Calculated properties

Within DFT (r2SCAN), BaLaScHfO6 in R3 is found to have a density of 7.05 g/cm³, an energy above competing phases of 42 meV/atom and a cohesive energy of 7.04 eV/atom.
MgMo2O7 in R-3 was studied in DFT (r2SCAN), where its density equals 2.87 g/cm³, its energy above competing phases equals 15 meV/atom and its cohesive energy equals 5.59 eV/atom.
Within DFT (r2SCAN), Li7Fe4S8 in Cm is found to have a density of 2.52 g/cm³, an energy above competing phases of 66 meV/atom and a cohesive energy of 3.83 eV/atom.
Within DFT (r2SCAN), Nd2CuO4-type La2PdO4 is found to have a density of 7.16 g/cm³, an energy above competing phases of 43 meV/atom, a cohesive energy of 6.15 eV/atom and a states at Fermi level of 0.39 per eV per atom. In experiments on it, the density is 7.177 g/cm³ (powder, X-ray).
La2CoRuO6 in R-3 was studied in r2SCAN+U, where its density equals 7.17 g/cm³ and its energy above competing phases equals 12 meV/atom.
Within r2SCAN+D4, LiBiAc2I6 in Cm is found to have a density of 5.79 g/cm³ and an energy above competing phases of 60 meV/atom.
Within DFT (PBE), SrLaScO4 in Cmc21 is found to have a density of 5.29 g/cm³, an energy above competing phases of 29 meV/atom and a cohesive energy of 6.47 eV/atom.
BeV2O6 in I4/mmm was studied in DFT (r2SCAN), where its density equals 1.68 g/cm³ and its cohesive energy equals 5.91 eV/atom.
LaSI in P21/c was studied in r2SCAN+rVV10, where its density equals 5.19 g/cm³, its energy above competing phases equals -17 meV/atom and its cohesive energy equals 5.14 eV/atom. Experimentally, LaSI (orthorhombic, Pbca) has a density of 5.18 g/cm³ (X-ray density).
Within DFT (r2SCAN), MgCuBe in Cmcm is found to have a density of 4.21 g/cm³, an energy above competing phases of 28 meV/atom, a cohesive energy of 3.23 eV/atom and a states at Fermi level of 0.22 per eV per atom.
Within r2SCAN+rVV10, ZrSnSe3 in P3m1 is found to have a density of 5.40 g/cm³, an energy above competing phases of 46 meV/atom and a cohesive energy of 4.60 eV/atom.
Within DFT (r2SCAN), NbSn13 in Amm2 is found to have a density of 7.10 g/cm³, an energy above competing phases of 129 meV/atom, a cohesive energy of 3.38 eV/atom and a states at Fermi level of 0.42 per eV per atom.
Within r2SCAN+rVV10, Bi2Te3 in P63/mmc (nonmagnetic calculation) is found to have a density of 7.43 g/cm³ and a cohesive energy of 2.77 eV/atom. Measurements on Bi2Te3 (R-3m) find a cohesive energy of 2.34 eV per atom (heats of formation). Measurements on Bi2Te3 (tellurobismuthite, Bi2Te2S type, R-3m) find a density of 7.862 g/cm³ (298 K, X-ray diffraction).
Within DFT (r2SCAN), Y2Pt3Zn in R-3m is found to have a density of 12.47 g/cm³, an energy above competing phases of 63 meV/atom, a cohesive energy of 5.55 eV/atom and a states at Fermi level of 0.44 per eV per atom.
Within r2SCAN+U, Ba2CoSbO6 in P63mc is found to have a density of 6.68 g/cm³.
Within DFT (r2SCAN), UNpF9 in P422 is found to have a density of 8.09 g/cm³, an energy above competing phases of 96 meV/atom and a cohesive energy of 5.40 eV/atom.
La4PtIn2Ge3 in Immm was studied in DFT (PBE), where its density equals 7.56 g/cm³, its energy above competing phases equals 31 meV/atom, its cohesive energy equals 4.65 eV/atom and its states at Fermi level equals 0.85 per eV per atom.
Within DFT (r2SCAN), TlBa2SbO6 in C2/m is found to have a density of 7.74 g/cm³, an energy above competing phases of -46 meV/atom and a cohesive energy of 4.69 eV/atom.
Within r2SCAN+rVV10, GeH2As2O8·H2O in P1 is found to have a density of 3.50 g/cm³ and a cohesive energy of 4.15 eV/atom.
Within DFT (r2SCAN), Rb2YbPt6 in R-3m is found to have a density of 11.86 g/cm³, a cohesive energy of 4.49 eV/atom and a states at Fermi level of 1.20 per eV per atom.
CaNdMg4Sb4 in P-3m1 was studied in r2SCAN+rVV10, where its density equals 4.56 g/cm³, its energy above competing phases equals 9 meV/atom and its states at Fermi level equals 0.19 per eV per atom.
Within DFT (PBE), Li2AgBi in F-43m is found to have a density of 6.85 g/cm³, an energy above competing phases of 3 meV/atom, a cohesive energy of 2.43 eV/atom and a states at Fermi level of 0.061 per eV per atom.
Within DFT (PBE), CaAu in Pm-3m is found to have a density of 8.15 g/cm³, a cohesive energy of 3.26 eV/atom and a states at Fermi level of 0.73 per eV per atom.
CaB2O4 in C2/c was studied in DFT (PBE), where its density equals 2.61 g/cm³, its energy above competing phases equals 17 meV/atom and its cohesive energy equals 6.55 eV/atom. Experimentally, CaB2O4 (calciborite, Pccn) has a density of 2.88 g/cm³ (directly measured, natural mineral).
Within DFT (r2SCAN), BaSi2S5 in P31m is found to have a density of 3.10 g/cm³, an energy above competing phases of 40 meV/atom and a cohesive energy of 4.51 eV/atom.
Rb2LiAgCl6 in I4/mmm was studied in r2SCAN+rVV10, where its density equals 3.24 g/cm³, its energy above competing phases equals 49 meV/atom and its cohesive energy equals 2.98 eV/atom.
MnOsO4 in P21/c was studied in DFT (r2SCAN), where its density equals 8.50 g/cm³ and its cohesive energy equals 5.33 eV/atom.
Within DFT (r2SCAN), NaCr2O4 in P-3 is found to have a density of 4.62 g/cm³, an energy above competing phases of 27 meV/atom, a cohesive energy of 5.03 eV/atom and a states at Fermi level of 0.18 per eV per atom.
Within DFT (r2SCAN), wurtzite LiF in P63mc is found to have a density of 2.19 g/cm³, an energy above competing phases of 32 meV/atom and a cohesive energy of 4.37 eV/atom. Experimentally, LiF (Fm-3m) has a density of 2.6 g/cm³ (single crystal, 293 K) and a cohesive energy of 854.33 kJ/mol (298.15 K, atomisation enthalpy at 298 K).
Within r2SCAN+rVV10, Mn2WO6 in P312 is found to have a density of 6.79 g/cm³, an energy above competing phases of 47 meV/atom and a cohesive energy of 5.81 eV/atom.
Within DFT (PBE), RbScCl3 in P63/mmc is found to have a density of 2.75 g/cm³, an energy above competing phases of 23 meV/atom, a cohesive energy of 3.82 eV/atom and a states at Fermi level of 0.46 per eV per atom.
Within DFT (PBE), thortveitite-type Cd2As2O7 is found to have a density of 5.12 g/cm³, an energy above competing phases of 5 meV/atom and a cohesive energy of 3.89 eV/atom.